formula & space group & system & method & remark & result \\
\hline
cubic gold (Au) & No. 225 & potassium diffusing by the vacancy mechanism, substitutional on the Au site, paired with V_Au & optB86b-vdW on r2SCAN geometries & the same calculation in r2SCAN missed its lab check on differences between solutes & Q with thermal equilibrium vacancies 0.77 eV; activation energy of diffusion at a fixed vacancy concentration 0.16 eV \\
atomic N coadsorbed with 9.9 preadsorbed CO per nm² on Rh(111) & - & periodic surface cell of 1.01 square nanometres & rev-vdW-DF2 & - & closest N(ads)–Rh(surf) contact 1.90 angstrom \\